DFT results

orthorhombic LiAg24Ca7F48 (Cmm2, orthorhombic) by r2SCAN meta-GGA → calculated density 5.01 g/cm^3, E_compound − E_competing phases 68 meV per atom, crystal binding energy relative to isolated atoms 3.61 eV atom⁻¹
orthorhombic CaLaN3 (Cmcm, orthorhombic) by r2SCAN meta-GGA → calculated density 4.73 g/cm^3, E_compound − E_competing phases 29 meV per atom, crystal binding energy relative to isolated atoms 5.05 eV atom⁻¹, density of states at the Fermi energy 0.06 per eV per atom